formula & theory & radiative lifetime [ns] \\
\hline
3C-SiC:NV⁻ (cap Ge/Ge/Ge, strain ε = (−2%, −2%, +0.5%)) & ΔSCF r2SCAN with transition dipole from the orbitals & 41.0 \\
NV⁻ in diamond at (−0.5, −0.5, 0)% strain & ΔSCF r2SCAN with transition dipole from the orbitals & 19.3 \\
OV (q = 0) in 3C-SiC with one back C and strain components (−0.6%, −1.6%, −1.4%) & ΔSCF r2SCAN with transition dipole from the orbitals & 23.0 \\
C_B(0,0) C_B(0,1) C_B(1,1) C_B(1,2) C_N(0,0) C_N(0,1) C_N(1,1) C_N(1,2) defect complex in hBN at strain ε = (+1%, +1%) & r2SCAN ΔSCF energy and orbital transition dipole, with a fixed refractive index & 3.56 \\